First-principles data

H_i near the a-Al2O3/a-SiO2 interface, 0.7 Å into the amorphous SiO2 from interface 1, bonded to 1 O at charge +1, bonded to 2 Al at charge -1 by HISS (remark: one site in one model; a metastable level in HSE06; its depth differs with its charge; the same calculation in HSE06 missed its lab check) => (0/-1) charge transition level above the a-Al2O3 VBM 2.78 eV
interstitial C near the interface of Al2O3 on 4H-SiC(0001), 1.7 Å into the amorphous Al2O3 from interface 2, the C face, (000-1), of 4H-SiC against Al2O3, bonded to 1 Al + 2 O at charge 0, bonded to 2 Al + 1 O at charge -4 by DFT-HSE06 (remark: one site in one model; includes a wider rearrangement of the stack; its rebonding leaves an atom further out short of a bond; involves a charge that breaks a bond of the interface's own; the defect moves or rebonds away from this site; not converged with the cell's size; this method missed its lab check) => (-1/-2) charge transition level above the a-Al2O3 VBM 3.42 eV, E_C − E_t (-1/-2, a-Al2O3) 2.01 eV
interstitial O near the interface of Al2O3 on cation-terminated In0.5Ga0.5As(001), 0.8 Å into the In0.5Ga0.5As from interface 2, the lower cation-terminated (001) face of In0.5Ga0.5As against Al2O3, bonded to 1 As + 1 In at charge 0, bonded to 1 Ga + 2 In at charge -2 by DFT-HSE06 (remark: one site in one model; one charge is only metastable; this method missed its lab check) => (0/-2) charge transition level above the a-Al2O3 VBM 2.75 eV, E_C − E_t (0/-2, a-Al2O3) 2.69 eV, (-1/-2) charge transition level above the VBM of In0.5Ga0.5As -0.14 eV, depth of the (-1/-2) level below the In0.5Ga0.5As conduction band minimum 0.66 eV, (-1/-2) charge transition level above the a-Al2O3 VBM 1.79 eV, E_C − E_t (-1/-2, a-Al2O3) 3.65 eV
an O vacancy near the interface of Al2O3 on In-terminated InP(001), 3.5 Å into the amorphous Al2O3 from interface 1, the upper cation-terminated (001) face of InP against Al2O3, at a site bonded to 3 Al by DFT-HSE06 (remark: one site in one model; one charge is only metastable; includes a wider rearrangement of the stack; a lower structure may be missing; this method missed its lab check) => (+2/0) charge transition level above the a-Al2O3 VBM 3.22 eV, E_C − E_t (+2/0, a-Al2O3) 2.22 eV